{"formula": "Ru at the Σ13 (320)[001] symmetric tilt grain boundary in fcc Cu", "case": "one solute atom per 0.69 nm²", "xc": "RPBE", "remark": "only its sign in r2SCAN was checked against measurements", "Rice-Wang change in work of separation per solute atom, solute at its most stable site on either fracture surface (negative if embrittling) [eV]": -0.04}
{"formula": "Ag substituting for Al at the Σ3 (112)[1-10] symmetric tilt grain boundary in RhAl with the CsCl structure", "case": "area per solute atom of 0.87 nm²", "xc": "PBEsol", "remark": "not checked against measurements", "Rice-Wang change in work of separation per solute atom, solute at its most stable site on either fracture surface (negative if embrittling) [eV]": -0.14}
{"formula": "substitutional Ti on Ir sites at the IrAl(110)/O-terminated α-quartz SiO₂(0001) coincidence interface", "case": "1 solute per 1.27 nm², 10:6 surface unit cell match, twist angle 0°, SiO₂ strain 1.4% and -0.6%", "xc": "r2SCAN", "remark": "this method missed its lab check; an idealized interface, with no sites tried inside the SiO2; the partner has distorted; the host has moments that may be an artifact; the conductor would break within itself first; the fracture surfaces are metastable; the bare oxygen-rich face may have a lower form", "ΔW_sep per solute atom (Rice-Wang), solute on the IrAl fracture surface, negative for embrittlement [eV]": 0.84, "segregation-induced change in W_sep per unit area (solute staying on the IrAl fracture surface) [J m-2]": 0.11}
{"formula": "titanium substituting for nickel at the Σ5 (210)[001] symmetric tilt grain boundary in fluorite NiSi₂", "case": "area per solute atom of 1.30 nm²", "xc": "r2SCAN", "remark": "not checked against measurements; the cut leaves faces that lie above the crystal's plain ones", "solute-induced change in the work of separation per solute atom in the Rice-Wang model, solute staying where cleavage leaves it (negative = embrittling) [eV]": 0.29, "change in ideal work of separation per area, solute remaining where cleavage leaves it [J m-2]": 0.04, "free-surface segregation energy from its most stable form, off the lattice sites beside an empty Ni site, in bulk NiSi2 (negative if bound) (solute left where the cleavage finds it) [eV]": -1.75}
{"formula": "Zr segregated to the coincidence interface between Mo(110) and Si-terminated 3C-SiC(111)", "case": "1 solute per 0.84 nm², 6:5 surface unit cell match, twist angle 19.5°, SiC strain 2.3% and 0.2%", "xc": "RPBE", "remark": "the same calculation in r2SCAN missed its lab check; an idealized interface, with no sites tried inside the SiC", "solute-induced change in the work of separation per solute atom in the Rice-Wang model, solute on the Mo side after fracture (negative = embrittling) [eV]": -0.09}
{"formula": "Mn substituting for Mo at the coincidence interface of tetragonal MoSi₂(110) with β-Si₃N₄(0001)", "case": "1 solute per 0.53 nm², 3:1 surface unit cell match, twist angle 29.9°, Si₃N₄ strain 3.1% and 2.8%", "xc": "PBEsol", "remark": "the same calculation in r2SCAN missed its lab check; an idealized interface, with no sites tried inside the Si3N4; the fracture surfaces are metastable", "ΔW_sep per solute atom (Rice-Wang), solute on the MoSi₂ fracture surface, negative for embrittlement [eV]": 0.96}
{"formula": "Mn on the Si site at the coincidence interface between tetragonal MoSi₂(110) and Ta-terminated TaN(0001) in the WC structure", "case": "1 solute per 0.71 nm², 4:9 surface unit cell match, twist angle 0.1°, TaN strain 2.8% and 2.5%", "xc": "PBEsol", "remark": "the same calculation in r2SCAN missed its lab check; an idealized interface, with no sites tried inside the TaN; the conductor would break within itself first", "ΔW_sep per solute atom (Rice-Wang), solute on the MoSi₂ fracture surface, negative for embrittlement [eV]": -0.12}
{"formula": "Ru on the Al site at the coincidence interface between Al₃Sc(111) and N-terminated TaN(0001) in the WC structure", "case": "1 solute per 0.87 nm², 1:4 surface unit cell match, twist angle 0°, TaN strain -1.6% and -1.6%", "xc": "PBEsol", "remark": "the same calculation in r2SCAN missed its lab check; an idealized interface, with no sites tried inside the TaN; the conductor would break within itself first; the fracture surfaces are metastable", "ΔW_sep per solute atom (Rice-Wang), solute on the Al₃Sc fracture surface, negative for embrittlement [eV]": 0.64}
{"formula": "molybdenum at the coincidence interface joining Rh(111) to bcc Ta(110)", "case": "one solute per 0.75 nm² of interface, lattice-matched at 6:5 surface cells with a 19.5° twist, mismatch strain of -0.4% and -2.4% taken up by Ta", "xc": "r2SCAN", "remark": "this method missed its lab check; an idealized interface, with no sites tried inside the Ta; the host has moments that may be an artifact; the conductor would break within itself first", "solute-induced change in the work of separation per solute atom in the Rice-Wang model, solute on the Rh side after fracture (negative = embrittling) [eV]": -0.49, "change in work of separation per unit area (solute on the Rh fracture surface) [J m-2]": -0.10}
{"formula": "Si substituting for Ir at the Σ3 (111)[1-10] symmetric tilt grain boundary in IrAl with the CsCl structure", "case": "area per solute atom of 0.62 nm²", "xc": "r2SCAN", "remark": "not checked against measurements; the fracture surfaces are metastable; the host has moments that may be an artifact", "solute-induced change in the work of separation per solute atom in the Rice-Wang model, solute staying where cleavage leaves it (negative = embrittling) [eV]": -1.48, "change in ideal work of separation per area, solute remaining where cleavage leaves it [J m-2]": -0.38}
{"formula": "interstitial C at the coincidence interface of Si-terminated CoSi2(111) with N-terminated wurtzite AlN(000-1)", "case": "one solute atom per 1.10 nm², matched at 9:13 surface cells, rotated by 13.9°, AlN strained by 0.7% and 0.7%", "xc": "RPBE", "remark": "the same calculation in r2SCAN missed its lab check; an idealized interface, with no sites tried inside the AlN; it's nearly two separate defects in one place; on the faces it's nearly two separate defects; the conductor would break within itself first; includes a transfer of charge that parted faces wouldn't have", "ΔW_sep per solute atom (Rice-Wang), solute on the AlN fracture surface, negative for embrittlement [eV]": -1.93}
{"formula": "Cu at the Σ5 (001) twist grain boundary in fcc Al", "case": "one solute atom per 0.80 nm²", "xc": "RPBE", "remark": "only its sign in r2SCAN was checked against measurements", "solute-induced change in the work of separation per solute atom in the Rice-Wang model, solute staying where cleavage leaves it (negative = embrittling) [eV]": 0.25}
{"formula": "Sn at the coincidence interface of Mo(110) with N-terminated TiN(111)", "case": "one solute atom per 0.98 nm², matched at 14:13 surface cells, rotated by 0.8°, TiN strained by 0.2% and -2.7%", "xc": "r2SCAN", "remark": "this method missed its lab check; an idealized interface, with no sites tried inside the TiN; the fracture surfaces are metastable", "ΔW_sep per solute atom (Rice-Wang), solute on the TiN fracture surface, negative for embrittlement [eV]": -2.40, "segregation-induced change in W_sep per unit area (solute staying on the TiN fracture surface) [J m-2]": -0.39}
{"formula": "Mo_Ni at the CSL interface between NiAl(110) and bcc Ta(110)", "case": "one solute per 0.70 nm² of interface, lattice-matched at 2:3 surface cells with a 0° twist, mismatch strain of 0.1% and 0.1% taken up by Ta", "xc": "r2SCAN", "remark": "this method missed its lab check; an idealized interface, with no sites tried inside the Ta; the conductor would break within itself first", "solute-induced change in the work of separation per solute atom in the Rice-Wang model, solute on the Ta side after fracture (negative = embrittling) [eV]": 1.11, "change in work of separation per unit area (solute on the Ta fracture surface) [J m-2]": 0.26}
{"formula": "Ag_Cu substitutional defect at the coincidence interface of θ-CuAl₂(001) terminated by Al and two graphene layers", "case": "one solute per 1.08 nm² of interface, 3:20 surface-cell match, rotation angle 15°, graphene under 3.5% and -0.4% in-plane strain", "xc": "RPBE+D4", "remark": "the same calculation in r2SCAN missed its lab check; an idealized interface, with no sites tried inside the graphene; its dispersion energy is unsure; its electronic state is unsure", "ΔW_sep per solute atom (Rice-Wang), solute on the CuAl₂ fracture surface, negative for embrittlement [eV]": 0.11}
{"formula": "Cl-for-Sc substitution at the Al₃Sc(111)‖w-AlN(000-1) (N-terminated) coincidence interface", "case": "1 solute per 1.16 nm², 4:13 surface unit cell match, twist angle 13.9°, AlN strain 3.2% and 3.2%", "xc": "r2SCAN", "remark": "this method missed its lab check; an idealized interface, with no sites tried inside the AlN; a lower, rearranged form isn't counted; the conductor would break within itself first; the fracture surfaces are metastable; includes a transfer of charge that parted faces wouldn't have", "ΔW_sep per solute atom (Rice-Wang), solute on the AlN fracture surface, negative for embrittlement [eV]": 0.26, "segregation-induced change in W_sep per unit area (solute staying on the AlN fracture surface) [J m-2]": 0.04}
{"formula": "Si-site Mg at the (131) twin boundary in the C54 phase of TiSi₂", "case": "0.73 nm² of boundary area per solute atom, cell axes in order of increasing length a, b, c", "xc": "r2SCAN", "remark": "not checked against measurements", "Rice-Wang change in work of separation per solute atom, solute at its most stable site on either fracture surface (negative if embrittling) [eV]": -1.01, "ΔW_sep (solute at its lowest-energy fracture-surface site) [J m-2]": -0.22, "ΔE_seg,surf vs substitutional site in bulk TiSi₂, most stable site on either fracture surface, negative if bound [eV]": -1.72}
{"formula": "Ga at the (11-21)[1-100] symmetric tilt grain boundary in hcp Ru", "case": "one solute atom per 0.84 nm²", "xc": "r2SCAN", "remark": "only its sign was checked against measurements; the host has moments that may be an artifact", "Rice-Wang change in work of separation per solute atom, solute at its most stable site on either fracture surface (negative if embrittling) [eV]": -1.38, "ΔW_sep (solute at its lowest-energy fracture-surface site) [J m-2]": -0.26}
{"formula": "Sn at the Ir Σ3 (112)[1-10] symmetric tilt GB (fcc)", "case": "area per solute atom of 0.72 nm²", "xc": "RPBE", "remark": "only its sign in r2SCAN was checked against measurements", "Rice-Wang change in work of separation per solute atom, solute at its most stable site on either fracture surface (negative if embrittling) [eV]": -2.25}
{"formula": "Cu substituting for Al at the coincidence interface of NiAl(110) with two sheets of graphene", "case": "one solute atom per 1.04 nm², matched at 9:20 surface cells, rotated by 30°, graphene strained by 0.8% and -1.2%", "xc": "rev-vdW-DF2", "remark": "the same calculation in r2SCAN missed its lab check; an idealized interface, with no sites tried inside the graphene", "ΔW_sep per solute atom (Rice-Wang), solute on the NiAl fracture surface, negative for embrittlement [eV]": -0.01}
{"formula": "Co at the coincidence interface of Mo(110) with Ru(0001)", "case": "one solute atom per 1.05 nm², matched at 15:16 surface cells, rotated by 24.7°, Ru strained by 3% and 0.9%", "xc": "r2SCAN", "remark": "this method missed its lab check; an idealized interface, with no sites tried inside the Ru", "solute-induced change in the work of separation per solute atom in the Rice-Wang model, solute on the Mo side after fracture (negative = embrittling) [eV]": -0.08, "change in work of separation per unit area (solute on the Mo fracture surface) [J m-2]": -0.01}
{"formula": "interstitial B at the metastable form of the coincidence interface of Al-terminated θ-CuAl2(001) with Ta-terminated WC-type TaN(0001)", "case": "one solute atom per 1.08 nm², matched at 3:15 surface cells, rotated by 15°, TaN strained by 0.1% and -3.7%", "xc": "RPBE", "remark": "the same calculation in r2SCAN missed its lab check; an idealized interface, with no sites tried inside the TaN; the clean interface may be only metastable; the fracture surfaces are metastable; the conductor would break within itself first", "ΔW_sep per solute atom (Rice-Wang), solute on the CuAl₂ fracture surface, negative for embrittlement [eV]": 0.52}
{"formula": "interfacial Ta in the Ir(111)/Si₃N₄(0001) coincidence interface (beta polymorph of Si₃N₄)", "case": "1 solute per 1.60 nm², 25:3 surface unit cell match, twist angle 30°, Si₃N₄ strain 3.2% and 3.2%", "xc": "r2SCAN", "remark": "this method missed its lab check; an idealized interface, with no sites tried inside the Si3N4; the fracture surfaces are metastable", "solute-induced change in the work of separation per solute atom in the Rice-Wang model, solute on the Ir side after fracture (negative = embrittling) [eV]": 0.44, "change in work of separation per unit area (solute on the Ir fracture surface) [J m-2]": 0.04}
{"formula": "interstitial B at the tetragonal MoSi₂(110)/Ti(0001) coincidence interface", "case": "one solute per 0.71 nm² of interface, lattice-matched at 4:9 surface cells with a 0.1° twist, mismatch strain of 2.8% and 2.5% taken up by Ti", "xc": "PBEsol", "remark": "the same calculation in r2SCAN missed its lab check; an idealized interface, with no sites tried inside the Ti; a lower, rearranged form isn't counted; the conductor would break within itself first", "solute-induced change in the work of separation per solute atom in the Rice-Wang model, solute on the Ti side after fracture (negative = embrittling) [eV]": -0.12}